Calculated properties

- Mg2Y2LuIn in P-3m1: MACE-MPA-0 (machine-learned potential) bulk modulus K 51 GPa
- ZrSn2S2Se4 in P3m1, +2.4% uniaxial strain along [0001], other dimensions held: MACE-MPA-0+D3(BJ) (machine-learned potential) strain energy 1.312 meV atom⁻¹, uniaxial stress σ (positive in tension) 0.703 GPa